Computed values

| compound | symmetry | measured | method | result |
|---|---|---|---|---|
| BiCaO3 | R3 | - | r2SCAN shifted to the HSE06 gap | n⊥c (λ = 589 nm) 2.93; refractive index nc at 589 nm 2.97 |
| Ca2LaO6Ta | Pc | - | r2SCAN shifted to the HSE06 gap | RI at 589 nm (18° from the c axis) 1.99; refractive index nb at 589 nm 2.01; 589 nm refractive index along an indicatrix axis inclined at 16° to a 2.02 |
| Cl6H5O2Sb | C2/c | - | r2SCAN+rVV10 shifted to the HSE06 gap | 589 nm refractive index along an indicatrix axis inclined at 24° to a 1.81; refractive index nb at 589 nm 1.83; RI at 589 nm (49° from the c axis) 1.84 |
| Na2O4PtZn | P2/m | - | r2SCAN shifted to the HSE06 gap | RI at 589 nm (33° from the c axis) 2.02; 589 nm refractive index along an indicatrix axis inclined at 13° to a 2.24; refractive index nb at 589 nm 2.24 |
| Cs2PbF4 | I4/mmm | - | r2SCAN shifted to the HSE06 gap + spin-orbit coupling | n⊥c (λ = 589 nm) 1.68; refractive index nc at 589 nm 1.66 |
| Ge2O7Sr2Zn | P-42_1m | - | r2SCAN shifted to the HSE06 gap | n⊥c (λ = 589 nm) 1.73; refractive index nc at 589 nm 1.77 |
| C4N4S3 | Pbcn | - | r2SCAN+rVV10 shifted to the HSE06 gap | refractive index na at 589 nm 1.88; refractive index nb at 589 nm 2.68; refractive index nc at 589 nm 2.31 |
| groutite (manganese oxyhydroxide) | - | MnO(OH) (feitknechtite (β), P-3m1): refractive index 2.055 (at 589 nm, in the basal plane), refractive index 1.95 (at 589 nm, along c) | r2SCAN+U shifted to the HSE06 gap | refractive index na at 589 nm 1.95; refractive index nb at 589 nm 2.31; refractive index nc at 589 nm 2.12 |
| Cl4HgW | P-1 | - | r2SCAN+U+rVV10 shifted to the HSE06 gap | RI at 589 nm (42° from the c axis) 2.21; real part of the refractive index at 589 nm with the electric field 43° off the b axis 2.25; 589 nm refractive index along an indicatrix axis inclined at 41° to a 2.88 |
| TbHo2TmN4 | P2/m | - | r2SCAN shifted to the HSE06 gap | RI at 589 nm (31° from the c axis) 2.93; 589 nm refractive index along an indicatrix axis inclined at 51° to a 2.94; refractive index nb at 589 nm 2.94 |
| AsO6SbSr | P312 | - | r2SCAN shifted to the HSE06 gap | n⊥c (λ = 589 nm) 1.83; refractive index nc at 589 nm 1.78 |
| Ag2Cl6Pd | Pnnm | - | r2SCAN shifted to the HSE06 gap | refractive index na at 589 nm 2.15; refractive index nb at 589 nm 2.77; refractive index nc at 589 nm 3.33 |
| AgBaF6Zn | C2 | - | r2SCAN shifted to the HSE06 gap | RI at 589 nm (41° from the c axis) 1.48; 589 nm refractive index along an indicatrix axis inclined at 43° to a 1.58; refractive index nb at 589 nm 1.64 |
| Br8Hg2KSn | P-1 | - | r2SCAN+rVV10 shifted to the HSE06 gap | real part of the refractive index at 589 nm with the electric field 30° off the b axis 2.04; 589 nm refractive index along an indicatrix axis inclined at 30° to a 2.18; RI at 589 nm (23° from the c axis) 2.37 |
| Ba2Se2Te | I4/mmm | - | r2SCAN+rVV10 shifted to the HSE06 gap | n⊥c (λ = 589 nm) 2.46; refractive index nc at 589 nm 3.80 |
| C4H5CdN3O6 | P2_1/c | - | r2SCAN+rVV10 shifted to the HSE06 gap | refractive index na at 589 nm 1.57; refractive index nb at 589 nm 1.70; refractive index at 589 nm normal to the ab plane 1.82 |
| Sr4Ta2O9 | Pbcn | - | r2SCAN shifted to the HSE06 gap | refractive index na at 589 nm 1.93; refractive index nb at 589 nm 1.94; refractive index nc at 589 nm 1.86 |
| Ga2Se2Te | Cc | - | r2SCAN+rVV10 shifted to the HSE06 gap | 589 nm refractive index along an indicatrix axis inclined at 23° to a 3.17; refractive index nb at 589 nm 3.25; RI at 589 nm (53° from the c axis) 3.42 |
| sinoite (disilicon dinitride oxide) | - | refractive index 1.855 (sinoite, at 589 nm, middle principal value) | r2SCAN shifted to the HSE06 gap | refractive index na at 589 nm 1.72; refractive index nb at 589 nm 1.78; refractive index nc at 589 nm 1.80 |
| artroeite (AlF3H2O2Pb) | - | - | r2SCAN shifted to the HSE06 gap + spin-orbit coupling | 589 nm refractive index along an indicatrix axis inclined at 7° to a 1.72; RI at 589 nm (5° from the c axis) 1.74; n(589 nm, E nearly ⊥ ac) 1.75 |
| As2Cs2K3Ni | P6_3/mmc | - | r2SCAN+rVV10 shifted to the HSE06 gap | n⊥c (λ = 589 nm) 2.26; refractive index nc at 589 nm 2.70 |
| Cs2HIS | P2_1/m | - | r2SCAN+rVV10 shifted to the HSE06 gap | refractive index n for 589 nm light polarised nearly normal to the b–c plane 1.85; refractive index nb at 589 nm 1.85; RI at 589 nm (4° from the c axis) 1.88 |
| LiSrBO3 | P21/c | - | r2SCAN shifted to the HSE06 gap | 589 nm refractive index along an indicatrix axis inclined at 16° to a 1.64; refractive index nb at 589 nm 1.67; RI at 589 nm (48° from the c axis) 1.69 |
| BiNa4Np3S8 | R-3m | - | r2SCAN shifted to the HSE06 gap | n⊥c (λ = 589 nm) 2.74; refractive index nc at 589 nm 2.52 |
| γ-zinc phosphate | P2_1/c | - | r2SCAN shifted to the HSE06 gap | RI at 589 nm (54° from the c axis) 1.63; refractive index nb at 589 nm 1.67; 589 nm refractive index along an indicatrix axis inclined at 24° to a 1.67 |
| As6Ca3Ce2Ti | C2/m | - | r2SCAN shifted to the HSE06 gap | refractive index na at 589 nm 3.14; refractive index nb at 589 nm 3.18; refractive index at 589 nm normal to the ab plane 3.17 |
| Ag2BF6Li | P1 | - | r2SCAN shifted to the HSE06 gap | 589 nm index of refraction with vibration direction nearly normal to (001) 1.54; real part of the refractive index at 589 nm with the electric field 26° off the b axis 1.59; 589 nm refractive index along an indicatrix axis inclined at 24° to a 1.60 |
| Cs2KReO4 | I-4 | - | r2SCAN shifted to the HSE06 gap | n⊥c (λ = 589 nm) 1.95; refractive index nc at 589 nm 1.89 |
| Ca3S4Sn | P4/mmm | - | r2SCAN shifted to the HSE06 gap | n⊥c (λ = 589 nm) 3.27; refractive index nc at 589 nm 2.71 |
| C4H2KN3O | P2_1/c | - | r2SCAN+rVV10 shifted to the HSE06 gap | refractive index nb at 589 nm 1.53; RI at 589 nm (31° from the c axis) 1.69; 589 nm refractive index along an indicatrix axis inclined at 27° to a 1.91 |
| Cl5H11N3V | Pnma | - | r2SCAN+U+rVV10 shifted to the HSE06 gap | refractive index na at 589 nm 1.76; refractive index nb at 589 nm 1.72; refractive index nc at 589 nm 1.78 |
| AgCa2F8Zn | P-1 | - | r2SCAN shifted to the HSE06 gap | real part of the refractive index at 589 nm with the electric field 46° off the b axis 1.50; RI at 589 nm (44° from the c axis) 1.60; real part of the refractive index at 589 nm with the electric field 44° off the b axis 1.65 |